Simulation summary

Crystal; Symmetry; Case; Functional; Result
LaPtPb; P-62m; -; r2SCAN; resistivity at 300 K of a square wire 8 nm wide in r2SCAN 56.6 μΩ cm
PbCsPO4; Pnma; -; r2SCAN; energy of formation -2.2 eV per atom
AuPd2Lu; I4/mmm; -; r2SCAN; "density 14.03 g/cm³; energy above competing phases 28 meV/atom; cohesive energy 4.88 eV/atom; states at Fermi level 0.23 per eV per atom"
LiYSe2; R-3m; no spin; r²SCAN+rVV10; theoretical least direct gap 3.09 eV